Ba2SrMgSe2S2 (space group P2/m), 2 + 2 superlattice
functional: hybrid DFT (HSE06)
orientationally averaged effective hole mass (harmonic average): 0.571 m_e

Ca2ZnCdP2 (space group P2/m), 2 + 2 superlattice
functional: HSE12
calculated electronic band gap: 1.58 eV